Calculated properties

rhombohedral TlAgO$_2$ [R-3m], temperature: 300 / hybrid DFT (HSE06) / BTE-predicted c-direction phonon thermal conductivity κ$_{ph}$ at 300 K in HSE06: 11.60 W/m-K
triclinic Hg$_3$CrO$_6$ [P-1] / r²SCAN+rVV10 / atomic volume: 14.9 Å3/atom
Ag2SiS3 [P21/c], (001) surface / DFT (r2SCAN) (remark: may be polar) / surface energy: 0.65 J/m²
rhombohedral Sr$_2$PBr [R-3m] / derived from AMSET without the carriers' screening of phonons (r²SCAN's bands fitted to HSE06's, with spin-orbit coupling), and from the phonons' Boltzmann equation (r²SCAN+rVV10) / figure of merit zT at 900 K and optimal hole doping, with κ$_l$ scaled from its 300 K value: 0.551
β-Nb$_2$N / r²SCAN, for the best-conducting or the mean polarisation (remark: above a zero of ε1 at 0.79 eV that is too damped to count) / lowest plasmon energy ħω_p (highest-conductivity or averaged polarization): 14.42 eV
orthorhombic Li$_2$SiS$_3$ [Cmc2$_1$] / phonons at Γ and the response to a field (r²SCAN) / DC dielectric constant specified in the AMSET settings: 6.7 / effective polar phonon frequency in energy units: 58 meV
Cd2Pt3O8 [C2/m] / r²SCAN+U / magnetization M: 0.00 Bohr magnetons per atom
orthorhombic GaVO$_4$ [Cmcm], temperature: 300, mass of: Ga, mass: 52.0 / Boltzmann equation in PET-OMat, on a structure that the potential relaxed and DFT didn't, with Ga's mass set to 52 / mean phonon thermal conductivity at 300 K from ML-potential Boltzmann transport with mass substitution on one element: 10.06 W/m-K / κ$_L$ along the highest-κ$_L$ direction with one element's mass modified (BTE, MLIP, 300 K): 12.27 W/m-K / lowest directional κ$_L$ at 300 K from the phonon Boltzmann transport equation using a machine-learning interatomic potential, with one element's mass modified: 8.37 W/m-K / κ$_L$,max/κ$_L$,min at 300 K with the mass of one element altered (MLIP, BTE): 1.47 / MLIP-BTE mean phonon thermal conductivity κ$_{ph}$ at 300 K with no isotopic disorder and the atomic mass of one element replaced: 10.10 W/m-K / average fractional linewidth Γ/ω at T = 300 K from the ML-potential phonon BTE with a fictitious mass for one atomic species: 1.80 %